Compound & Symmetry & Theory & Remark & E$_{mix}$ (ref. BaO and SrO, both P42/mnm) [meV per atom] \\
\hline
ordered Ba$_{0.75}$Sr$_{0.25}$O & No. 38 & PBEsol & doubtful: the cell and its end members may not have kept one structure & 6.646 \\